{"compound": "second transition state in the aqueous cleavage of the Si-O bond of Si-OH at a corner of the cage Si4O6, whose other corners bear H (a cluster model of SiO2) by HF2⁻", "system": "3 further explicit waters, etchant at 1 mol/L, associative path; at this point: Si-O forms and H transfer", "method": "ωB97M-V/SMD//B3LYP-D4", "Si-O Wiberg bond order (bond to the leaving group)": 0.61, "IAO charge on the central Si atom [e]": 1.88, "IAO-derived partial atomic charge on the O being displaced [e]": -0.80, "WBI of the forming Si–O bond": 0.09}